Computed values

hexagonal PuH3 (P63/mmc); DFT (r2SCAN); net spin moment 0.00 μ_B/atom
Cs2Li2PuO4 (C2/m); r2SCAN+U; net spin moment 0.00 μ_B/atom
orthorhombic Cs2LiMnO4 (Cmc2_1); r2SCAN+U; net spin moment 0.00 μ_B/atom
Tl3Np2PuSe6 (C2/m); r2SCAN+rVV10; net spin moment 0.00 μ_B/atom
monoclinic LaCe5N6 (C2/m); DFT (r2SCAN); net spin moment 0.28 μ_B/atom
Mn5(HAsO4)2(AsO4)2·4H2O (C2/c); r2SCAN+U; net spin moment 0.13 μ_B/atom
orthorhombic FeCoNiIr (Pmmm); DFT (r2SCAN); net spin moment 1.57 μ_B/atom
monoclinic KCrGeSe3 (P2_1/m); r2SCAN+rVV10; net spin moment 0.50 μ_B/atom
tetragonal V3PdCu (I4mm); DFT (r2SCAN); net spin moment 0.00 μ_B/atom
BiMn2SnO6 (P1); r2SCAN+U; net spin moment 0.00 μ_B/atom
epsilon-Co (P4_132); DFT (r2SCAN); net spin moment 1.81 μ_B/atom [observed: Co (close-packed): saturation moment per atom 1.7 μB]
orthorhombic KBaMnO4 (Pnma); r2SCAN+U; net spin moment 0.29 μ_B/atom
monoclinic MnCu5Au4 (C2/m); DFT (r2SCAN); net spin moment 0.00 μ_B/atom
hexagonal ordered Mn5Ge1.5Si1.5 (P-62m); DFT (r2SCAN); net spin moment 1.82 μ_B/atom
hexagonal Ce6Pd12In5 (P6_3/mcm); DFT (r2SCAN); net spin moment 0.08 μ_B/atom
tetragonal Y8Ge5Bi (I-4); DFT (r2SCAN); net spin moment 0.06 μ_B/atom
trigonal NbV2Se2S4 (P3m1); r2SCAN+rVV10; net spin moment 0.10 μ_B/atom
cubic RuPd7 (Fm-3m); DFT (r2SCAN); net spin moment 0.00 μ_B/atom
Na2TlMnO4 (P2/m); r2SCAN+U; net spin moment 0.00 μ_B/atom
orthorhombic CsNpNbO6 (Imma); DFT (r2SCAN); net spin moment 0.00 μ_B/atom
K4MgPu3O12 (Im-3m); r2SCAN+U; net spin moment 0.30 μ_B/atom
monoclinic Sr2InRuO6 (C2/m); DFT (r2SCAN); net spin moment 0.00 μ_B/atom
FePd2Pt9 (P4/mmm); DFT (r2SCAN); net spin moment 0.00 μ_B/atom
CaCuGeO4·H2O (P21/c); DFT (r2SCAN); net spin moment 0.00 μ_B/atom